First-principles data

Crystal	Symmetry	System	Method	Remark	ΔE_sub [eV]
Fe5Ga	C2/m	substitutional zinc impurity at the gallium site (Zn_Ga), site fraction 1/4	r2SCAN	-	0.42
Zr8Al4CN3	P-3m1	substitutional phosphorus impurity at the nitrogen site (P_N) (site 2 of 2), site fraction 1/9	HSE06	-	1.84
Y3ScAl4	P4/mmm	substitutional tin impurity at the aluminum site (Sn_Al) (8-fold site), site fraction 1/16	HSE06	-	-0.12
Y4GaAsS2	P2/m	substitutional phosphorus impurity at the sulfur site (P_S) (site 2 of 2), site fraction 1/8	r2SCAN+D3(BJ)-ATM	-	1.17
Sr3Sn5	Cmcm	In substituting for Sn (11-fold site), 1 in 20	PET-OMAD-S (machine-learned potential)	-	0.19
TiPt2Ga	Pmmn	substitutional aluminum impurity at the gallium site (Al_Ga), site fraction 1/8	HSE06	-	-0.60
WN (tungsten mononitride)	P63mc	substitutional bismuth impurity at the tungsten site (Bi_W) (site 2 of 2), site fraction 1/16	AM05	doubtful: it includes the strain energy of another functional's geometry	6.48
In6TeS3Se2	P3m1	substitutional arsenic impurity at the sulfur site (As_S) (site 2 of 3), site fraction 1/9	PBEsol	doubtful: it includes the strain energy of another functional's geometry	1.42